{"formula": "CaRhGeSi2", "sg": "I4mm, #107", "case": "neutral missing Ge atom, 25-site supercell", "xc": "PBEsol", "mean density of states in a window of roughly ±0.4 eV centred on EF [states/eV per atom]": 0.416}
{"formula": "In6GaBi2", "sg": "C2/m", "case": "(110) surface, 9.3 Å film", "xc": "r2SCAN", "⟨dNN⟩ [Å]": 2.963, "geometric slab thickness excluding atomic radii [Å]": 7.985, "minimum distance between any two atoms [Å]": 2.856}
{"formula": "AuSbTe", "sg": "C2/m, #12", "xc": "PBEsol", "mean density of states in a window of roughly ±0.4 eV centred on EF [states/eV per atom]": 0.353}
{"formula": "SrLa3Al8", "sg": "Cm", "case": "neutral La-on-Al antisite (site 1 of 4), 36-atom cell", "xc": "r2SCAN+SOC", "mean density of states in a window of roughly ±0.4 eV centred on EF [states/eV per atom]": 0.523}
{"formula": "Rh3Bi2Se2", "sg": "C2/m", "case": "P substituting for Se, 25% P", "xc": "optB86b-vdW", "mean density of states in a window of roughly ±0.4 eV centred on EF [states/eV per atom]": 0.496}
{"formula": "BSF", "sg": "P21/m, #11", "case": "Br atom occupying a S lattice site, site fraction 1/16", "xc": "optB88-vdW", "calculated HOMO-LUMO energy gap ΔEHL [eV]": 0.000}
{"formula": "YPtAu2", "sg": "I4/mmm", "case": "(100) surface, 4.1 Å film", "xc": "r2SCAN", "γ_surf [J/m^2]": 1.33}
{"formula": "Hf4Bi3Sb5", "sg": "Fmm2, #42", "xc": "OFR2", "mean atomic volume [Å3/atom]": 24.6}
{"formula": "4H-Ge", "sg": "P63/mmc", "case": "(10-11) surface, 4.2 Å film, hydrogen-capped", "xc": "PBEsol", "surface formation energy with respect to the bulk and H2 molecules [J/m^2]": 0.391}
{"formula": "HfZr5In6", "sg": "Immm, #71", "xc": "HSE06", "calculated VBM–CBM gap [eV]": 0.00}
{"formula": "FeBiO4", "sg": "Cmmm, #65", "xc": "LDA", "mean density of states in a window of roughly ±0.4 eV centred on EF [states/eV per atom]": 0.510, "electron spin polarization in an energy window around EF [%]": -22.29, "largest on-site spin moment [μB]": 3.460}
{"formula": "V3Cr5", "sg": "Im-3m, #229", "case": "neutral missing Cr atom (next to 2 Cr and 6 V), in the chromium-rich limit, using a cell of 32 atoms", "xc": "r2SCAN", "E_form [eV]": 3.00}
{"formula": "MnFeAl12", "sg": "Amm2, #38", "case": "neutral H in an interstitial position, 28-atom cell, μi = μi(pure element)", "xc": "PBEsol", "E_form [eV]": 0.21}
{"formula": "Co2Sb3", "sg": "R-3c, #167", "case": "(10-11) slab, film 10.5 angstroms in thickness", "xc": "HISS", "electron work function [eV]": 4.74}
{"formula": "AuSbS2", "sg": "P-1, #2", "xc": "rVV10", "calculated widest band gap in the vicinity of the Fermi level [eV]": 1.073, "calculated HOMO-LUMO energy gap ΔEHL [eV]": 1.073}
{"formula": "Ru5Rh7", "sg": "P2/m, #10", "case": "Au atom occupying a Rh lattice site (next to 5 Rh and 7 Ru), site fraction 1/14", "xc": "WC", "remark": "doubtful: it includes the strain energy of another functional's geometry", "substitution energy E_sub [eV]": 1.00}
{"formula": "Mg6In2N", "sg": "Fm-3m, #225", "case": "(111) slab, film 20.4 angstroms in thickness", "xc": "vdW-DF3-opt1", "mean density of states in a window of roughly ±0.2 eV centred on EF [states/eV per atom]": 0.417}
{"formula": "SrMgGe", "sg": "Pnma, #62", "case": "Bi atom occupying a Ge lattice site, site fraction 1/8", "xc": "r2SCAN", "substitution energy E_sub [eV]": 0.01}
{"formula": "KNa2", "sg": "P63/mmc", "case": "(10-10) surface, 6.3 Å film", "xc": "HSE06", "electron work function [eV]": 2.51}
{"formula": "Cs3K2CuSb2", "sg": "C2/m, #12", "xc": "r2SCAN", "mean atomic volume [Å3/atom]": 40.3}
{"formula": "Ta4Mo3Ir", "sg": "Pmmm", "case": "neutral Mo vacancy (8-fold site), 32-atom cell, from the pure elements", "xc": "HSE06", "remark": "doubtful: it includes the strain energy of another functional's geometry", "E_form [eV]": 3.64}
{"formula": "Rb2BaCd2Se3S", "sg": "Cm, #8", "xc": "HSE06", "mean atomic volume [Å3/atom]": 34.2}
{"formula": "LuCuZnAs2", "sg": "P3m1, #156", "case": "(11-20) slab, film 6.0 angstroms in thickness", "xc": "r2SCAN", "ionisation energy [eV]": 4.37}
{"formula": "Hf3TiN4", "sg": "P4/mmm", "case": "O substituting for N (next to 2 Hf and 4 Ti), 1 in 16", "xc": "r2SCAN", "substitution energy E_sub [eV]": -1.52}
{"formula": "CaY2Ru", "sg": "P4/mmm, #123", "xc": "PBEsol", "wavenumber of the lowest-lying optical phonon at the Brillouin zone centre (negative if imaginary) [1/cm]": 71.17}
{"formula": "ordered In0.5Ga0.5O", "sg": "R-3m, #166", "case": "(11-20) slab, film 9.0 angstroms in thickness", "xc": "LDA", "electron work function [eV]": 4.72}
{"formula": "Rh4CoNi5", "sg": "C2/m, #12", "xc": "r2SCAN+rVV10", "magnetic moment per atom [μB per atom]": 0.99}
{"formula": "Y2PtGa2", "case": "(010)-cut slab, thickness t ≈ 8 Å (ordered-cell indices), Ge substitution at the outermost Ga sites", "xc": "PBEsol", "electron work function [eV]": 3.79}
{"formula": "ZrNbMn4", "sg": "F-43m, #216", "case": "neutral Nb antisite on the Mn site, 24-atom cell, μi = μi(pure element)", "xc": "HSE06", "remark": "doubtful: it includes the strain energy of another functional's geometry", "E_form [eV]": 0.91}
{"formula": "IrCu3", "sg": "P4/nmm, #129", "xc": "PBEsol", "mean density of states in a window of roughly ±0.2 eV centred on EF [states/eV per atom]": 0.433, "polycrystalline shear modulus in the Voigt-Reuss-Hill approximation [GPa]": 89.25, "E_Hill [GPa]": 233.2, "elastic constant C11 [GPa]": 341.9, "elastic constant C12 [GPa]": 139.4, "elastic constant C13 [GPa]": 169.1}
{"formula": "Sc3C", "sg": "R-3m", "case": "(11-20) surface, 9.8 Å film", "xc": "r2SCAN+rVV10", "mean density of states in a window of roughly ±0.2 eV centred on EF [states/eV per atom]": 1.040}
{"formula": "Sc5Ru4Rh", "sg": "P4/mmm, #123", "case": "(110) slab, film 6.7 angstroms in thickness", "xc": "r2SCAN", "γ_surf [J/m^2]": 2.08}